First-principles data

Calculations on the gas-phase reaction AlMe2F → AlMe2 + F with a collision-limit estimate on CCSD(T)//PBE0-D3(BJ) (remark: not checked against measurements) yield a maximum possible log10 k∞ at 200 °C, k∞ in s⁻¹ of -57.7, a maximum possible log10 k∞ at 300 °C, k∞ in s⁻¹ of -44.7 and a maximum possible log10 k∞ at 400 °C, k∞ in s⁻¹ of -35.6. With a collision-limit estimate on r2SCAN-D4//PBE0-D3(BJ), we obtain for the gas-phase reaction MoCl5(OtBu) → MoCl5 + OtBu (remark: not checked against measurements) a maximum possible log10 k∞ at 200 °C, k∞ in s⁻¹ of -4.6, a maximum possible log10 k∞ at 300 °C, k∞ in s⁻¹ of -0.4 and a maximum possible log10 k∞ at 400 °C, k∞ in s⁻¹ of 2.6. With a collision-limit estimate on CCSD(T)//PBE0-D3(BJ), we obtain for the gas-phase reaction NbF4(SH) → NbF4 + SH (remark: not checked against measurements) a maximum possible log10 k∞ at 200 °C, k∞ in s⁻¹ of -11.6, a maximum possible log10 k∞ at 300 °C, k∞ in s⁻¹ of -6.5 and a maximum possible log10 k∞ at 400 °C, k∞ in s⁻¹ of -2.9. With a collision-limit estimate on ωB97M(2)//PBE0-D3(BJ), we obtain for the gas-phase reaction ReCp(CO)2(PEt3) → ReCp(CO)2 + PEt3 (remark: not checked against measurements) a maximum possible log10 k∞ at 200 °C, k∞ in s⁻¹ of -14.7, a maximum possible log10 k∞ at 300 °C, k∞ in s⁻¹ of -8.6 and a maximum possible log10 k∞ at 400 °C, k∞ in s⁻¹ of -4.3. Calculations on the gas-phase reaction LaCp2(NHMe) → LaCp2 + NHMe with a collision-limit estimate on r2SCAN-D4//PBE0-D3(BJ) (remark: not checked against measurements) yield a maximum possible log10 k∞ at 200 °C, k∞ in s⁻¹ of -19.4, a maximum possible log10 k∞ at 300 °C, k∞ in s⁻¹ of -12.8 and a maximum possible log10 k∞ at 400 °C, k∞ in s⁻¹ of -8.2. Calculations on the gas-phase reaction BF2Cl → BF2 + Cl with a collision-limit estimate on ωB97M(2)//PBE0-D3(BJ) (remark: not checked against measurements) yield a maximum possible log10 k∞ at 200 °C, k∞ in s⁻¹ of -39.3, a maximum possible log10 k∞ at 300 °C, k∞ in s⁻¹ of -29.5 and a maximum possible log10 k∞ at 400 °C, k∞ in s⁻¹ of -22.6. With a collision-limit estimate on ωB97M(2)//PBE0-D3(BJ), we obtain for the gas-phase reaction B(NH2)3 → B(NH2)2 + NH2 (remark: not checked against measurements) a maximum possible log10 k∞ at 200 °C, k∞ in s⁻¹ of -40.0, a maximum possible log10 k∞ at 300 °C, k∞ in s⁻¹ of -29.9 and a maximum possible log10 k∞ at 400 °C, k∞ in s⁻¹ of -22.8. Calculations on the gas-phase reaction P(vinyl)Cl2 → PCl2 + vinyl with a collision-limit estimate on CCSD(T)//PBE0-D3(BJ) (remark: not checked against measurements) yield a maximum possible log10 k∞ at 200 °C, k∞ in s⁻¹ of -16.8, a maximum possible log10 k∞ at 300 °C, k∞ in s⁻¹ of -10.5 and a maximum possible log10 k∞ at 400 °C, k∞ in s⁻¹ of -6.1. With a collision-limit estimate on CCSD(T)//PBE0-D3(BJ), we obtain for the gas-phase reaction Sn(nBu)Cl3 → SnCl3 + nBu (remark: not checked against measurements) a maximum possible log10 k∞ at 200 °C, k∞ in s⁻¹ of -11.5, a maximum possible log10 k∞ at 300 °C, k∞ in s⁻¹ of -6.0 and a maximum possible log10 k∞ at 400 °C, k∞ in s⁻¹ of -2.1. With a collision-limit estimate on ωB97M(2)//PBE0-D3(BJ), we obtain for the gas-phase reaction SbCl2(OH) → SbCl2 + OH (remark: not checked against measurements) a maximum possible log10 k∞ at 200 °C, k∞ in s⁻¹ of -22.1, a maximum possible log10 k∞ at 300 °C, k∞ in s⁻¹ of -15.2 and a maximum possible log10 k∞ at 400 °C, k∞ in s⁻¹ of -10.3. Calculations on the gas-phase reaction Hf(SiCl3)Cl3 → HfCl3 + SiCl3 with a collision-limit estimate on PBE0-D3(BJ) (remark: not checked against measurements) yield a maximum possible log10 k∞ at 200 °C, k∞ in s⁻¹ of -9.2, a maximum possible log10 k∞ at 300 °C, k∞ in s⁻¹ of -4.2 and a maximum possible log10 k∞ at 400 °C, k∞ in s⁻¹ of -0.7. Calculations on the gas-phase reaction SeMe(NMe2) → SeMe + NMe2 with a collision-limit estimate on CCSD(T)//PBE0-D3(BJ) (remark: not checked against measurements) yield a maximum possible log10 k∞ at 200 °C, k∞ in s⁻¹ of -3.6, a maximum possible log10 k∞ at 300 °C, k∞ in s⁻¹ of 0.3 and a maximum possible log10 k∞ at 400 °C, k∞ in s⁻¹ of 3.0. With a collision-limit estimate on PBE0-D3(BJ), we obtain for the gas-phase reaction [CuCl]2 → 2 CuCl (remark: not checked against measurements) a maximum possible log10 k∞ at 200 °C, k∞ in s⁻¹ of -6.3, a maximum possible log10 k∞ at 300 °C, k∞ in s⁻¹ of -2.3 and a maximum possible log10 k∞ at 400 °C, k∞ in s⁻¹ of 0.5. Calculations on the gas-phase reaction SiMe3(StBu) → SiMe3 + StBu with a collision-limit estimate on r2SCAN-D4//PBE0-D3(BJ) (remark: not checked against measurements) yield a maximum possible log10 k∞ at 200 °C, k∞ in s⁻¹ of -19.6, a maximum possible log10 k∞ at 300 °C, k∞ in s⁻¹ of -12.8 and a maximum possible log10 k∞ at 400 °C, k∞ in s⁻¹ of -8.0. With a collision-limit estimate on PBE0-D3(BJ), we obtain for the gas-phase reaction [GaCl2(SMe)]2 → 2 GaCl2(SMe) (remark: not checked against measurements) a maximum possible log10 k∞ at 200 °C, k∞ in s⁻¹ of 1.9, a maximum possible log10 k∞ at 300 °C, k∞ in s⁻¹ of 5.0 and a maximum possible log10 k∞ at 400 °C, k∞ in s⁻¹ of 7.2. With a collision-limit estimate on CCSD(T)//PBE0-D3(BJ), we obtain for the gas-phase reaction ScMe3 → ScMe2 + Me (remark: not checked against measurements) a maximum possible log10 k∞ at 200 °C, k∞ in s⁻¹ of -15.7, a maximum possible log10 k∞ at 300 °C, k∞ in s⁻¹ of -10.0 and a maximum possible log10 k∞ at 400 °C, k∞ in s⁻¹ of -6.1. With a collision-limit estimate on r2SCAN-D4//PBE0-D3(BJ), we obtain for the gas-phase reaction CrO → Cr + O (remark: not checked against measurements) a maximum possible log10 k∞ at 200 °C, k∞ in s⁻¹ of -35.0, a maximum possible log10 k∞ at 300 °C, k∞ in s⁻¹ of -26.2 and a maximum possible log10 k∞ at 400 °C, k∞ in s⁻¹ of -20.1. Calculations on the gas-phase reaction Co(acac)(cod) → Co(acac) + cod (acac: acetylacetonato, cod: 1,5-cyclooctadiene) with a collision-limit estimate on r2SCAN-D4//PBE0-D3(BJ) (remark: not checked against measurements; the functionals disagree widely; a ground state's spin is unsure) yield a maximum possible log10 k∞ at 200 °C, k∞ in s⁻¹ of -7.5, a maximum possible log10 k∞ at 300 °C, k∞ in s⁻¹ of -2.8 and a maximum possible log10 k∞ at 400 °C, k∞ in s⁻¹ of 0.5. With a collision-limit estimate on CCSD(T)//PBE0-D3(BJ), we obtain for the gas-phase reaction TiH(NMe2)3 → TiH(NMe2)2 + NMe2 (remark: not checked against measurements) a maximum possible log10 k∞ at 200 °C, k∞ in s⁻¹ of -20.0, a maximum possible log10 k∞ at 300 °C, k∞ in s⁻¹ of -13.0 and a maximum possible log10 k∞ at 400 °C, k∞ in s⁻¹ of -8.1. With a collision-limit estimate on CCSD(T)//PBE0-D3(BJ), we obtain for the gas-phase reaction In(SiH3)Cl2 → In(SiH3)Cl + Cl (remark: not checked against measurements) a maximum possible log10 k∞ at 200 °C, k∞ in s⁻¹ of -23.8, a maximum possible log10 k∞ at 300 °C, k∞ in s⁻¹ of -16.6 and a maximum possible log10 k∞ at 400 °C, k∞ in s⁻¹ of -11.5. With a collision-limit estimate on ωB97M(2)//PBE0-D3(BJ), we obtain for the gas-phase reaction SiH3(OH) → SiH2(OH) + H (remark: not checked against measurements) a maximum possible log10 k∞ at 200 °C, k∞ in s⁻¹ of -26.0, a maximum possible log10 k∞ at 300 °C, k∞ in s⁻¹ of -18.5 and a maximum possible log10 k∞ at 400 °C, k∞ in s⁻¹ of -13.2. Calculations on the gas-phase reaction TaFCl4 → TaFCl3 + Cl with a collision-limit estimate on r2SCAN-D4//PBE0-D3(BJ) (remark: not checked against measurements) yield a maximum possible log10 k∞ at 200 °C, k∞ in s⁻¹ of -24.6, a maximum possible log10 k∞ at 300 °C, k∞ in s⁻¹ of -17.2 and a maximum possible log10 k∞ at 400 °C, k∞ in s⁻¹ of -12.0. Calculations on the gas-phase reaction SnMeCl3 → SnCl3 + Me with a collision-limit estimate on r2SCAN-D4//PBE0-D3(BJ) (remark: not checked against measurements) yield a maximum possible log10 k∞ at 200 °C, k∞ in s⁻¹ of -10.0, a maximum possible log10 k∞ at 300 °C, k∞ in s⁻¹ of -5.1 and a maximum possible log10 k∞ at 400 °C, k∞ in s⁻¹ of -1.6. Calculations on the gas-phase reaction TaCl4(NEtMe) → TaCl4 + NEtMe with a collision-limit estimate on ωB97M-V//PBE0-D3(BJ) (remark: not checked against measurements) yield a maximum possible log10 k∞ at 200 °C, k∞ in s⁻¹ of -13.2, a maximum possible log10 k∞ at 300 °C, k∞ in s⁻¹ of -7.5 and a maximum possible log10 k∞ at 400 °C, k∞ in s⁻¹ of -3.5. With a collision-limit estimate on CCSD(T)//PBE0-D3(BJ), we obtain for the gas-phase reaction Ta(NtBu)(OMe)3 → Ta(NtBu)(OMe)2 + OMe (remark: not checked against measurements) a maximum possible log10 k∞ at 200 °C, k∞ in s⁻¹ of -31.9, a maximum possible log10 k∞ at 300 °C, k∞ in s⁻¹ of -22.7 and a maximum possible log10 k∞ at 400 °C, k∞ in s⁻¹ of -16.2. Calculations on the gas-phase reaction SnCl3(NCO) → SnCl3 + NCO with a collision-limit estimate on ωB97M-V//PBE0-D3(BJ) (remark: not checked against measurements) yield a maximum possible log10 k∞ at 200 °C, k∞ in s⁻¹ of -19.3, a maximum possible log10 k∞ at 300 °C, k∞ in s⁻¹ of -12.8 and a maximum possible log10 k∞ at 400 °C, k∞ in s⁻¹ of -8.2. With a collision-limit estimate on ωB97M-V//PBE0-D3(BJ), we obtain for the gas-phase reaction GaMe2(iPr-amd) → GaMe2 + iPr-amd (iPr-amd: N,N'-diisopropylacetamidinato) (remark: not checked against measurements) a maximum possible log10 k∞ at 200 °C, k∞ in s⁻¹ of -25.4, a maximum possible log10 k∞ at 300 °C, k∞ in s⁻¹ of -17.4 and a maximum possible log10 k∞ at 400 °C, k∞ in s⁻¹ of -11.8. Calculations on the gas-phase reaction ScCl3(AsH3) → ScCl3 + AsH3 with a collision-limit estimate on ωB97M(2)//PBE0-D3(BJ) (remark: not checked against measurements) yield a maximum possible log10 k∞ at 200 °C, k∞ in s⁻¹ of 8.1, a maximum possible log10 k∞ at 300 °C, k∞ in s⁻¹ of 9.6 and a maximum possible log10 k∞ at 400 °C, k∞ in s⁻¹ of 10.7. Calculations on the gas-phase reaction BMe2(SiH3) → BMe(SiH3) + Me with a collision-limit estimate on CCSD(T)//PBE0-D3(BJ) (remark: not checked against measurements) yield a maximum possible log10 k∞ at 200 °C, k∞ in s⁻¹ of -27.5, a maximum possible log10 k∞ at 300 °C, k∞ in s⁻¹ of -19.6 and a maximum possible log10 k∞ at 400 °C, k∞ in s⁻¹ of -14.0. With a collision-limit estimate on PBE0-D3(BJ), we obtain for the gas-phase reaction GeCl3(OCH2CF3) → GeCl3 + OCH2CF3 (remark: not checked against measurements) a maximum possible log10 k∞ at 200 °C, k∞ in s⁻¹ of -16.6, a maximum possible log10 k∞ at 300 °C, k∞ in s⁻¹ of -10.2 and a maximum possible log10 k∞ at 400 °C, k∞ in s⁻¹ of -5.6. With a collision-limit estimate on r2SCAN-D4//PBE0-D3(BJ), we obtain for the gas-phase reaction MoCl2(OiPr)3 → MoCl(OiPr)3 + Cl (remark: not checked against measurements) a maximum possible log10 k∞ at 200 °C, k∞ in s⁻¹ of -17.9, a maximum possible log10 k∞ at 300 °C, k∞ in s⁻¹ of -11.9 and a maximum possible log10 k∞ at 400 °C, k∞ in s⁻¹ of -7.7. With a collision-limit estimate on r2SCAN-D4//PBE0-D3(BJ), we obtain for the gas-phase reaction AlH2(SiH3) → AlH2 + SiH3 (remark: not checked against measurements) a maximum possible log10 k∞ at 200 °C, k∞ in s⁻¹ of -13.1, a maximum possible log10 k∞ at 300 °C, k∞ in s⁻¹ of -7.9 and a maximum possible log10 k∞ at 400 °C, k∞ in s⁻¹ of -4.3.